Calculated properties

1. the gas-phase ligand exchange AlH(CH3)2 + BBr3 → AlH(CH3)Br + BBr2CH3: transition-state theory with Eckart tunneling on PBE0-D3(BJ)//ωB97X-D3(BJ) (remark: not checked against measurements; overstated, as the saddle lies below the reactants) log10 rate constant (cm3 molecule-1 s-1, 100 °C, high-P limit) -15.4, log10 rate constant (cm3 molecule-1 s-1, 200 °C, high-P limit) -15.3, log10 rate constant (cm3 molecule-1 s-1, 300 °C, high-P limit) -15.2, log10 rate constant (cm3 molecule-1 s-1, 400 °C, high-P limit) -15.1
2. a-Al2SiO5, reaction Al-O + HCl → Al-Cl + H-O of one molecule with one Al-O bond, at one representative 1.75 Å Al–O bond, attacked Al coordinated by 4 O, leaving O by 1 Si and 2 Al at 116° and 150° to that bond: r2SCAN+rVV10 (remark: a learned potential made the glass) zero-point contribution to the precursor-state energy (referenced to the gas-phase molecule and pristine glass) 0.12 eV
3. wurtzite gallium nitride (P6_3mc), complex of substitutional Ca on the Ga site and substitutional Mg on the Ga site, charge -1, spin 1/2, about Cs symmetry, nucleus: Ca with 4 N at 2.21 to 2.26 Å, part of the defect, 2.23 Å from the atom with the most spin: HSE06 ⁴³Ca nuclear quadrupole coupling constant -3.01 MHz, nuclear quadrupole coupling asymmetry η 0.50, ∫(ρ↑ − ρ↓) dV over the atom's Voronoi cell 0.047 electrons, s-orbital spin population in the atom's PAW sphere 0.008 electrons, l = 1 component of the spin population in the atom's PAW sphere 0.012 electrons, integrated d spin density inside the atomic PAW sphere 0.029 electrons
4. H at an interstitial site in amorphous In-Sn oxide (In:Sn = 5:1 at. ratio), 155-atom model no. 5: HSE06 + transition-state theory with r2SCAN prefactors (remark: a learned potential made the glass; the activation energy is too high, to judge by measurements on In-Ga-Zn oxides) activation energy for defect diffusion (charge +1, 100–400 °C) 1.21 eV, common logarithm of the pre-exponential diffusion constant D₀ in cm² s⁻¹, charge state +1, 100 to 400 °C -2.2
5. AlMo3 (Pm-3n), substitutional Re on the Al site: PBEsol on r2SCAN geometries (remark: not checked against measurements) Re impurity formation energy, referenced to bulk Re and bulk Al 1.58 eV
6. amorphous SiO2 bearing OH, reconstructed and then loaded with 0.7 HCl per square nanometre, recoil ejection of HCl from the surface, HCl kicked as a whole along the outward surface normal, no covalent bonds to the surface, Cl 0.22 Å below the highest atom, 1.45 nm² cell, 0 K: HSE06 on r2SCAN geometries (remark: not checked against measurements; a learned potential made the glass) ΔE for removal of neutral HCl to infinity (all atoms frozen) 0.43 eV
7. clean GaAs(111)A-(2×2) surface, reaction Al(CH3)3(g) → Al(CH3)2* + CH3* (dissociative adsorption; Al(CH3)2 goes to the As atom and CH3 to the Ga atom) at two bonded surface atoms (bare Ga and bare As), cell cross-section 1.66 nm² parallel to the surface: rev-vdW-DF2//r2SCAN+rVV10 (remark: r2SCAN+rVV10 missed its lab check on barriers) Ea (relative to the adsorbed state) 0.16 eV, saddle-point energy relative to the separated reactants -0.45 eV, backward reaction barrier 0.52 eV, overall reaction barrier, maximum energy rise from any state to a subsequent state 0.16 eV
8. reaction Ir(C2H4)2(acac)* → Ir(CH3C(O)CC(CH3)O)(C2H4)2* + H* on Ir(111) precovered with 2.5 acac per nm², 1.61 nm² cell, acac: acetylacetonate: r2SCAN+rVV10//rev-vdW-DF2 (remark: the same calculation in rev-vdW-DF2 missed its lab check on clean surfaces' barriers; the barrier may be far too high, as the path may not begin at the reactant's lowest pose; it binds differently on the clean surface) ΔEa,app (covered − clean), with gas-phase reference states 1.99 eV
9. monoclinic zirconia (P2_1/c), complex of substitutional Nb on the Zr site and an O monovacancy, charge +2, spin 1/2, on the O site with 3 Zr at a mean 2.09 Å, about C1 symmetry, nucleus: Zr with 6 O at 2.04 to 2.24 Å, 3.57 Å from the atom with the most spin: HSE06 (remark: hardly checked against measurements for such a metal; the isotropic part lacks core polarization) axial hyperfine parameter b of ⁹¹Zr (defined by A∥ = a + 2b) -2.26 MHz
10. Ru(cyclo[CH2CHCHCHCHCH])(CO)3 adsorbed on Ru(10-15) precovered with 5.9 CO per nm², 1.69 nm² cell: r2SCAN+rVV10//rev-vdW-DF2 (remark: the same calculation in rev-vdW-DF2 missed its lab check on clean surfaces; an adsorbate's ring lies on the surface, and has nearly left its metal; an adsorbed state may be short-lived) formation energy referenced to solid Ru and gas-phase CH4, H2O and H2 8.75 eV, adsorption energy difference from the bare surface (positive if weaker) 0.42 eV
11. TiN(001)/amorphous SiO2/TiN(001) with an excess of 1.7 O atoms nm⁻², Ti atom (bonded to 5 N at 2.01 to 2.16 Å and 1 F at 2.21 Å; bonded to the added F; in the electrode's outer plane) at F on O's site (2.0 Å into the amorphous SiO2 from the electrode's outer plane) in a stack: r²SCAN (remark: one small model of the interface) Bader atomic charge QB(Ti) in the electronic ground state 1.93 e
12. cobalt disilicide (Fm-3m), In on Si's site near Si on Co's site: r²SCAN Ω_rel (supercell size: 192 sites) 18.2 Å³, nearest defect atom–Co distance 2.44 angstrom, Q_Bader(In), defect atom 0.53 e